Within r²SCAN, a neutral palladium monovacancy in antiperovskite Co3NPd (simulation box of 40 atoms) is found to have a mean outward shift of the defect site's first shell of neighbours of -0.002 Å and a largest shift of a host atom of 0.023 Å.
Within GGA-PBEsol, neutral antisite palladium on the gallium sublattice (4-fold site) in BaGa4Pd2Pt (R-3m, no. 166) (relative to the pure elements, supercell of 32 atoms) (remark: doubtful) is found to have a formation energy of 0.5 eV.
Within PET-MAD-S 1.6 (machine-learned potential), HfMgSb (P4/nmm, no. 129) (remark: without LO-TO splitting) is found to have a highest zone-center phonon frequency of 262 cm-1.
Within r²SCAN, substitutional hafnium on the lanthanum site (site 1 of 2) in La6PtSe5 (C2/m, no. 12) (1 out of 18) is found to have a density of states within about 0.4 eV of the Fermi level of 0.583 states/eV per atom.